Computed values

Q: What does r2SCAN with spin–orbit coupling give for holes in Hf2Pt2GaSb (space group I-42d) (remark: The undoped crystal's own electrons and holes change the coefficient by 10 μV/K or more up to 10¹⁸ per cm³ at 900 K, and the second set's often at heavier doping and lower temperature too. Those values hang on the gap, and on giving electrons and holes the same relaxation time. HSE06 gives these bands a gap of 1.20 eV)?
A: The highest power factor over relaxation time (300 K) is 8.2 ×10¹⁰ W/(m K² s), the highest power factor over relaxation time (600 K) is 21 ×10¹⁰ W/(m K² s) and the highest power factor over relaxation time (900 K) is 31 ×10¹⁰ W/(m K² s).

Task: estimate the r2SCAN with spin–orbit coupling result for hole transport in Ge$_{3}$TeSe$_{2}$ (space group P3m1, no. 156) (remark: The undoped crystal's own electrons and holes change the coefficient by 10 μV/K or more up to 10¹⁸ per cm³ at 600 K and up to 10¹⁹ at 900 K, and the second set's often at heavier doping and lower temperature too. Those values, of which some even have their sign reversed, hang on the gap, and on giving electrons and holes the same relaxation time. r2SCAN usually makes a gap too narrow. HSE06 gives these bands a gap of 0.55 eV).
Answer: highest power factor over relaxation time (with a coefficient of at least 100 microvolt per K, 300 K) 9.5 ×10¹⁰ W/(m K² s)

Q: What does r2SCAN with spin–orbit coupling give for electron carriers in Bi$_{6}$TiO$_{8}$(PO$_{4}$)$_{2}$ (space group C2, no. 5)?
A: The highest power factor over relaxation time (300 K) is 11 ×10¹⁰ W/(m K² s), the highest power factor over relaxation time (600 K) is 17 ×10¹⁰ W/(m K² s) and the highest power factor over relaxation time (900 K) is 21 ×10¹⁰ W/(m K² s).

Task: estimate the r2SCAN with spin–orbit coupling result for hole transport in Sr$_{4}$PdO$_{6}$ (space group R$\bar{3}$c, no. 167).
Answer: highest power factor over relaxation time (300 K) 8.2 ×10¹⁰ W/(m K² s), highest power factor over relaxation time (600 K) 14 ×10¹⁰ W/(m K² s) and highest power factor over relaxation time (900 K) 17 ×10¹⁰ W/(m K² s)

Q: What does r2SCAN with spin–orbit coupling give for holes in cubic CaTiO3 (space group Pm-3m)?
A: The highest power factor over relaxation time (300 K) is 31 ×10¹⁰ W/(m K² s), the highest power factor over relaxation time (600 K) is 67 ×10¹⁰ W/(m K² s) and the highest power factor over relaxation time (900 K) is 93 ×10¹⁰ W/(m K² s).

Task: estimate the r2SCAN with spin–orbit coupling result for electron carriers in Ge$_{2}$OF$_{5}$ (space group C2/m, no. 12).
Answer: highest power factor over relaxation time (300 K) 3.2 ×10¹⁰ W/(m K² s), highest power factor over relaxation time (600 K) 8.8 ×10¹⁰ W/(m K² s) and highest power factor over relaxation time (900 K) 15 ×10¹⁰ W/(m K² s)

Task: estimate the HSE06 with spin–orbit coupling result for electron carriers in CaSnSiO$_{5}$ (space group C2/c, no. 15).
Answer: highest power factor over relaxation time (300 K) 2.7 ×10¹⁰ W/(m K² s), highest power factor over relaxation time (600 K) 7.5 ×10¹⁰ W/(m K² s) and highest power factor over relaxation time (900 K) 13 ×10¹⁰ W/(m K² s)

Q: What does r2SCAN with spin–orbit coupling give for hole transport in RbBrF$_{6}$ (space group R$\bar{3}$m, no. 166) (remark: The holes are so heavy that they may hop rather than move in bands, which the calculation assumes)?
A: The highest power factor over relaxation time (300 K) is 14 ×10¹⁰ W/(m K² s), the highest power factor over relaxation time (600 K) is 15 ×10¹⁰ W/(m K² s) and the highest power factor over relaxation time (900 K) is 13 ×10¹⁰ W/(m K² s).